Computed values

1. the reaction MoBr3* → MoBr2* + Br* on Mo/Si-terminated tetragonal MoSi2(110): RPBE//rev-vdW-DF2 (remark: no saddle, and the path may rise further) barrier along the proposed path, relative to the adsorbed reactant 0.04 eV
2. monoclinic HfO2 (P21/c), Sn on Hf's site next to W on Hf's site, charge -1, spin 1/2, about C1 symmetry, nucleus: O with 1 W at 2.12 Å, 2 Hf at 2.14 to 2.21 Å and 1 Sn at 2.38 Å, 2.12 Å from the atom with the most spin: hybrid DFT (HSE06) (remark: this charge is never the stable one; may be spin-contaminated) ¹⁷O A_iso 53.2 MHz, ¹⁷O anisotropic hfi parameter (A∥ − a)/2 8.85 MHz, eQV_zz/h at the ¹⁷O nucleus -1.64 MHz, EFG asymmetry parameter η 0.54, site spin magnetisation (Voronoi-cell integration) -0.024 electrons, net s-electron spin within the atom's projector augmented-wave sphere -0.006 electrons
3. cubic Y2O3 (Ia-3), Al on Y's site next to Al on Y's site, in its lowest form at each charge: DFT (r2SCAN) (remark: not checked against measurements) relaxation volume for q = -1, EF at the VBM -22.6 Å^3, defect relaxation volume in charge state -1 at EF = E_CBM -27.0 Å^3
4. V (Im-3m, cubic), cleavage along the (100) plane, cut between atomic planes 1.49 Å apart: RPBE on rescaled r2SCAN geometries (remark: not checked against measurements; may be of another magnetic state) relaxed work of separation W_sep in the 1×1 surface cell (both surfaces combined) 4.45 J/m², unrelaxed cleavage energy (total for both faces) 4.82 J/m², maximum traction under rigid separation (estimated at the r2SCAN peak-traction opening) 24.8 GPa
5. tetragonal rutile SnO2, Rh_Sn, charge +1, spin 1, about D2h symmetry, nucleus: Sn with 6 O at 2.05 to 2.10 Å, 3.2 Å from the atom with the most spin, mean of 2 alike: hybrid DFT (HSE06) (remark: the isotropic part lacks core polarization) isotropic ¹¹⁹Sn hyperfine coupling constant A_iso 52.2 MHz, A_dip(¹¹⁹Sn) (A∥ = A_iso + 2A_dip) 0.63 MHz
6. amorphous multicomponent oxide with In, Ga and Zn cations in a mole ratio of 3:2:1, Ga atom (bonded to 4 O at 1.82 to 1.87 Å) (the lower in coupling of 2 such), defect-free, quenched sample 4: LAK on r2SCAN geometries (remark: such values missed their lab check; a learned potential made the glass) C_Q (e²qQ/h) of ⁷¹Ga -10.8 MHz
7. amorphous indium gallium oxide (In:Ga = 1:1 in atomic ratio) with interstitial oxygen, at a site where it rests at charge 0 as a peroxide ion, with O bonded to Ga at 1.91 Å, In at 2.38 Å, and O bonded to In at 2.12 Å, In at 2.13 Å: HSE06 (relaxed in HSE06) (remark: a learned potential made the glass; not checked against measurements, and a related check on crystals missed; the RPA puts such levels lower in energy; one site in one model) charge-state transition level (0/−2) under the CBM 0.73 eV
8. HF-modified H-Si(111) (originally one H on each top Si, 5.2 HF/nm² added), recoil ejection of H from the surface, kick along the outward normal to the H atom, which has 1 H-Si bond to the surface and lies 1.44 Å below the highest atom, 1.15 nm² cell at 0 K: PBEsol on r2SCAN geometries (remark: the same calculation in r2SCAN missed its lab check on differences between elements' cohesive energies) E_removal (neutral H to infinite separation, unrelaxed) 3.75 eV
9. a shorted capacitor of polar (Pca21) ZrO2 (001) between Mo(110) electrodes, 8 cation planes thick, bcc Mo strained to fit the film, abrupt single-domain model, polarization counted from cubic fluorite, with 1/2 O removed and 1/2 F added for each outermost cation at its top interface: LDA on r2SCAN+rVV10 geometries (remark: not checked against measurements; such voltages were far off in lab checks, mostly with the wrong sign) built-in potential at zero displacement field (top minus bottom electron barrier) 0.06 V
10. TiAl3 (I4/mmm), I migration by the interstitial mechanism, at rest I takes a site of Al and pushes that atom out, in the fastest direction, nearly isotropic, under 1 bar of I2, as if the solution stayed dilute and no compound formed: PBEsol + harmonic transition-state theory on rescaled r2SCAN geometries and vibrations (remark: not checked against measurements; the lowest interstitial has a host atom off its site, which may take a high barrier to reach; a lower, broken-up form of the interstitial isn't counted; the small cell strains the saddle, raising its energy; one saddle of the network is mostly a move of host atoms, with an assumed prefactor; a lower path may have been missed; reaching this path from the most stable site may cost more) log10 permeability in atoms/(m·s) at 100 °C -74.6, log10 permeability in atoms/(m·s) at 400 °C -33.7, log10 permeability in atoms/(m·s) at 800 °C -14.6
11. polar orthorhombic (Pca21) Hf0.5Zr0.5O2 with Y on 12.5% of the cation sites and W on 6.25% of the cation sites, stress-free, one quasi-random Hf13Zr13Y4W2O64 cell, uniform polarization reversal with the polar and spacer layers swapping roles: DFT (LDA) (remark: not checked against measurements) energy barrier for polarization reversal 31.3 meV per formula unit, relative energy of the reversed state (initial state = 0, dopants not redistributed) 4.4 meV per formula unit, spontaneous polarization Ps (half the switched charge along c) 52.8 μC/cm²
12. alpha-Al2O3 (R-3c), Ga on Al's site next to N on O's site, charge +2, spin 1/2, about C1 symmetry, nucleus: Al with 5 O at 1.84 to 1.96 Å and 1 N at 2.10 Å, 2.1 Å from the atom with the most spin: PBEsol on HSE06 geometries (remark: the isotropic part lacks core polarization) isotropic component of the aluminum-27 hyperfine interaction -11.7 MHz, ²⁷Al anisotropic hyperfine constant b (A∥ = a + 2b) 2.03 MHz